{"compound": "YAu8Zn4", "space_group": "I4/mmm", "method": "r2SCAN", "CIE L*": 89, "a* (CIELAB colour)": 1, "yellowness (b*)": 8, "C*": 8}
{"compound": "Ti4CuGa", "space_group": "Cmmm", "method": "r2SCAN", "CIE L*": 79, "a* (CIELAB colour)": -1, "yellowness (b*)": 5, "C*": 5}
{"compound": "Nb3Mo2Ir", "space_group": "Cmmm", "method": "r2SCAN", "CIE L*": 85, "a* (CIELAB colour)": 0.00, "yellowness (b*)": 7, "C*": 7}
{"compound": "Li2IrPdN", "space_group": "P4/mmm", "method": "r2SCAN", "CIE L*": 82, "a* (CIELAB colour)": -6, "yellowness (b*)": 0.00, "C*": 6}